Computed values

DFT (r2SCAN) gives tetragonal LaMn2Si2 (space group I4/mmm) a reflectivity at 450 nm of 47 %, a reflectivity at 550 nm of 52 %, a reflectivity at 633 nm of 49 % and a reflectivity at 650 nm of 48 %. DFT (r2SCAN) predicts that tetragonal Ca5Au2Sn (space group I4/mcm) has a Ca 3d partial density of states at the Fermi level per eV per Ca atom of 0.38, an Au 5d partial density of states at the Fermi level per eV per Au atom of 0.031, a Sn 5s partial density of states at the Fermi level per eV per Sn atom of 0.024 and a Sn 5p partial density of states at the Fermi level per eV per Sn atom of 0.66. r2SCAN shifted to the HSE06 gap gives monoclinic Rb2KPb2F7 (space group C2/m) an index of refraction along b at a wavelength of 589 nm of 1.60, a refractive index along a* (λ = 589 nm) of 1.61 and a c-axis refractive index at 589 nm of 1.62. DFT (r2SCAN) gives MgAu2Sn (space group Pm) a reflectivity at 450 nm of 73 %, a reflectivity at 550 nm of 75 %, a reflectivity at 633 nm of 77 % and a reflectivity at 650 nm of 77 %. DFT (r2SCAN) gives tetragonal CuAg2 (space group I4/mmm) a nearest-neighbour Cu–Cu distance of 2.46 Å, a shortest Cu–Ag distance of 2.69 Å and a nearest-neighbour Ag–Ag distance of 2.89 Å. DFT (r2SCAN) gives Rb4CuSi2O7 (space group P-1) an effective mass of holes in the a direction of 30 m_e. r2SCAN+rVV10 shifted to the HSE06 gap gives triclinic C18H4F10N2O (space group P1) a theoretical energy difference ΔE (absorption onset minus band gap) of 0.03 eV, an absorption threshold for vertical transitions at α = 10 μm⁻¹ of 2.46 eV, a direct absorption coefficient at 589 nm of 0.00 per μm and an ideal solar conversion efficiency of a 0.5 micron thick PV cell without phonon-assisted absorption of 13.1 %. DFT (r2SCAN) predicts that hexagonal La3Ni2In3 (space group P-62m) has a theoretical Eg of 0.00 eV. DFT (r2SCAN) predicts that orthorhombic Ni3Al2Si (space group Cmmm) has an average Bader volume of Ni of 14.4 Å³, an average Bader volume of Al of 6.0 Å³ and an average Bader volume of Si of 13.6 Å³. DFT (r2SCAN) predicts that In2Sn (space group I4/mmm) has a width of the hyperbolic frequency range of 0.00 eV and an avg. Im ε_inter for λ from 800 to 2500 nm of 75. DFT (r2SCAN) gives orthorhombic Sc4ZrN5 (space group Immm) an unscreened intraband plasma energy of 4.23 eV, a smallest eigenvalue of the unscreened plasma frequency tensor of 3.63 eV, a lowest plasmon energy of 1.61 eV, an interband absorption edge of 0.46 eV, a transparency bandwidth above the plasmon resonance of 0.89 eV and a solar absorptance at zero transmittance of 56 %. DFT (r2SCAN) gives Y4MgAu5 (space group P4/mmm) a single-crystal elastic constant C11 of 129 GPa, a single-crystal elastic constant C12 of 70.1 GPa, a single-crystal elastic constant C13 of 71.7 GPa, a single-crystal elastic constant C33 of 140 GPa, a single-crystal elastic constant C44 of 32.8 GPa and a single-crystal elastic constant C66 of 40.1 GPa. r2SCAN+U shifted to the HSE06 gap predicts that monoclinic Na2CoPt2O6 (space group C2/m) has a RI (λ = 589 nm, ⊥ ab plane) of 2.05, an index of refraction along b at a wavelength of 589 nm of 2.42 and a refractive index n along [100] at λ = 589 nm of 2.43. DFT (r2SCAN) predicts that orthorhombic ScHfPd2Al4 (space group Amm2) has an average volume per atom of 16.9 A^3/atom. r2SCAN+rVV10 gives triclinic C14H8Ag2N8 (space group P-1) a single-crystal elastic constant C24 of 12.2 GPa, a single-crystal elastic constant C25 of 0.3 GPa, a single-crystal elastic constant C26 of 1.1 GPa, a single-crystal elastic constant C34 of 37.1 GPa, a single-crystal elastic constant C35 of 1.4 GPa and a single-crystal elastic constant C36 of -0.8 GPa. DFT (r2SCAN) predicts that orthorhombic Ca3Zn3Ga8 (space group Immm) has a theoretical Eg of 0.00 eV. r2SCAN+rVV10 gives monoclinic Zr4GeTe4 (space group C2/m) (remark: metallic, and in good metals electrons carry most of the heat) a bulk-to-shear modulus ratio of 1.45, a longitudinal sound velocity vL of 4.05 km s⁻¹, a shear wave velocity of 2.42 km s⁻¹, a mean sound speed of 2.68 km s⁻¹, a characteristic Debye temperature Θ of 269 K and a κL,min of 0.56 W m-1 K-1. r2SCAN+rVV10 shifted to the HSE06 gap predicts that tetragonal RbMnPS4 (space group I4/mcm) has a static refractive index n(0) of 1.92, an electronic part of the relative permittivity (εel) of 3.67, a n(589 nm) of 1.98, a double refraction at long wavelengths of 0.193, a refractive-index anisotropy at 589 nm of 0.225 and an absorption threshold for vertical transitions at α = 1 μm⁻¹ of 2.60 eV. DFT (r2SCAN) predicts that tetragonal TaVMo2 (space group P4/mmm) has a CIELAB lightness L* of 80, an a* coordinate in CIELAB color space of -1, a b* (CIELAB color) of 0.00 and a metric chroma C*ab of 1. r2SCAN+U predicts that orthorhombic NiGeF4 (space group Pmn2_1) has an energy above the convex hull of 173 meV atom⁻¹ and a crystal density of 3.78 g/cc. DFT (r2SCAN) predicts that AgCdO2 (space group C2/m) has an average Bader volume of Ag of 15.0 Å³, an average Bader volume of Cd of 14.1 Å³ and an average Bader volume of O of 11.5 Å³. DFT (r2SCAN) predicts that tetragonal ZrTi4Cu (space group P4/mmm) has a width of the hyperbolic frequency range of 0.00 eV and an avg. Im ε_inter for λ from 800 to 2500 nm of 51. DFT (r2SCAN) gives rhombohedral Sc4PdCu2In (space group R-3m) an absorption cross section per unit volume of a small sphere in water from 400 to 700 nm of 22 μm²/μm³ and an absorption cross section per unit volume of a small sphere in water from 700 to 1350 nm of 9.7 μm²/μm³. DFT (r2SCAN) gives tetragonal CuAg12In3 (space group P4/mmm) a Drude plasma frequency of 7.47 eV, a root-mean-square Fermi velocity of 11.8 ×10⁵ m/s, a ρλ of 10.8 ×10⁻¹⁶ Ω m², a ħω_p,min of 7.09 eV, a maximum plasma frequency of 7.65 eV and a resistivity × MFP along the best axis of 10.1 ×10⁻¹⁶ Ω m². DFT (r2SCAN) gives tetragonal LaBi2O4Se (space group P4/mmm) an average volume per atom of 18.4 A^3/atom. r2SCAN+U shifted to the HSE06 gap gives orthorhombic Ac3CoO6 (space group Cmc2_1) a static refractive index n(0) of 1.97, an electronic part of the relative permittivity (εel) of 3.87, a n(589 nm) of 2.02, a double refraction at long wavelengths of 0.062, a refractive-index anisotropy at 589 nm of 0.077 and a constringence of 25. DFT (r2SCAN) predicts that Ag3PuBr2F6 (space group C2/m) has a magnetic moment of 0.00 Bohr magnetons per atom. DFT (r2SCAN) predicts that orthorhombic Ca3Pt2Ga2 (space group Pbcm) has an avg. Bader charge (Ca) of 1.37 e, an avg. Bader charge (Pt) of -1.65 e and an avg. Bader charge (Ga) of -0.40 e. r2SCAN shifted to the HSE06 gap gives rhombohedral CaSn(BO3)2 (space group R-3) an absorption threshold for vertical transitions at α = 1 μm⁻¹ of 6.26 eV, a theoretical energy difference ΔE (absorption onset minus band gap) of 0.38 eV, an absorption threshold for vertical transitions at α = 10 μm⁻¹ of 6.96 eV, a direct absorption coefficient at 589 nm of 0.00 per μm and an ideal solar conversion efficiency of a 0.5 micron thick PV cell without phonon-assisted absorption of 0.0 %. DFT (r2SCAN) predicts that Y4RuZn (space group C2/c) has a principal EFG component Vzz at the Ru site of 13.2 ×10²¹ V/m², an asymmetry parameter of the electric field gradient at Ru of 0.36, a magnitude of CQ(Ru) of 147 MHz, a highest NQR transition frequency for Ru of 43.0 MHz, a principal EFG component Vzz at the Zn site of 2.81 ×10²¹ V/m² and an asymmetry parameter of the electric field gradient at Zn of 0.38. DFT (r2SCAN) gives tetragonal Ti3InAl2 (space group P4/mmm) an absorption cross section per unit volume of a small sphere in water from 400 to 700 nm of 16 μm²/μm³ and an absorption cross section per unit volume of a small sphere in water from 700 to 1350 nm of 6.6 μm²/μm³. r2SCAN shifted to the HSE06 gap predicts that monoclinic Rb2Ba2NpO6 (space group C2/m) has an absorption threshold for vertical transitions at α = 1 μm⁻¹ of 5.14 eV, a theoretical energy difference ΔE (absorption onset minus band gap) of 1.00 eV, an absorption threshold for vertical transitions at α = 10 μm⁻¹ of 5.22 eV, a direct absorption coefficient at 589 nm of 0.00 per μm and an ideal solar conversion efficiency of a 0.5 micron thick PV cell without phonon-assisted absorption of 0.0 %.